Calculated properties

We ran RPBE on the (110) facet of C1b MnPtSb and found that its RPBE ΔE$_{ads}$(*H) is -0.10 eV, its DFT-RPBE CO adsorption energy is -0.71 eV and its E$_{ads}$(H) − E$_{ads}$(CO) (RPBE) is 0.61 eV.

We ran r2SCAN+rVV10 on the (001) facet of Ba$_{2}$RhIrSb$_{2}$ (P-4m2, no. 115) and found that its WF is 2.28 eV.

We ran DFT (r2SCAN) on Ni$_{3}$Bi$_{2}$As$_{2}$ (P-3m1, no. 164) and found that its mass per unit volume is 9.33 g/cm³, its E$_{coh}$ is 3.63 eV atom⁻¹ and its Fermi-level density of states is 0.44 per eV per atom.

When TiSe$_{3}$ (P2$_{1}$/m, no. 11) is calculated with vdW-DF-cx, the magnetic moment per atom is 0.00 μ_B/atom.

When YCoC (P4$_{2}$/mmc, no. 131) is calculated with r2SCAN+rVV10, the magnetic moment per atom is 0.00 μ_B/atom.

When fluorite-type LuH2 (Fm-3m) is calculated with DFT (r2SCAN), the formation energy is -0.76 eV atom⁻¹. In the lab, it shows a formation enthalpy of -208 kJ/mol.

We ran band alignment in G0W0 (on r2SCAN's bands) on the (010) facet of PbSbF$_{9}$ (C2/c, no. 15) and found that its G0W0 ionization potential is 13.29 eV and its electron affinity χ of the lowest-energy surface from G_0W_0 is 9.40 eV.

We ran DFT (r2SCAN) on PrFe$_{2}$Si$_{2}$ (I4/mmm, no. 139) (remark: 4f moments left out) and found that its magnetic moment per atom is 1.02 μ_B/atom.

We ran DFT (r2SCAN) on TlNbF6 (R-3) and found that its computed smallest valence-to-conduction band separation at the same k-point is 4.52 eV.

We ran r2SCAN+rVV10 on TlGeSbTe$_{3}$ (P3m1, no. 156) and found that its mass per unit volume is 6.98 g/cm³, its signed distance to the hull of all other phases (positive above) is 19 meV per atom and its E$_{coh}$ is 2.95 eV atom⁻¹.

When Ba2LuCu3O6 (P4/mmm) is calculated with DFT (r2SCAN), the formation energy is -2.11 eV atom⁻¹.

We ran HSE (33% exact exchange) defect energies in mass action on a solid solution of 40 mol% GaP in GaAs, Be-doped at a level of 10^18.25 cm⁻³, after growth at 900 °C with anion share 0.4 (remark: in holes, at the solubility limit) and found that its log10 of the doping limit in cm⁻³ is 19.63.

When SiC: 4H-SiC with 3 O added, structure 4e7095 is calculated with PBEsol, the E − E$_{start}$ is 0.18 eV.

We ran DFT-PBE on 0.11% Zr-doped Cu with 200 nm grains and Σ5(310) GBs and found that its energy change on segregation is -1.80 eV.

When Pb3ZnGe3Si2O14 (P321) is calculated with DFT (r2SCAN), the formation energy is -1.98 eV atom⁻¹.

When the (1-10) facet of V$_{2}$Mo$_{2}$O$_{11}$ (P-1, no. 2) is calculated with r2SCAN+rVV10, the depth of the valence band maximum below the vacuum level in semilocal DFT is 8.11 eV and the electron affinity χ from a semilocal functional is 6.46 eV.